First-principles data

r2SCAN gives monoclinic Hf2Ta3Bi4 (space group Cm) a mean first-shell distance at the Bi site of 3.116 Å.